Computed values

B3LYP run on LaOs2 (P63/mmc) finished: local spin moment on Os = 0.00 μB
optB86b-vdW run on RbOs2O6 beta-pyrochlore finished: local spin moment on Os = 0.00 μB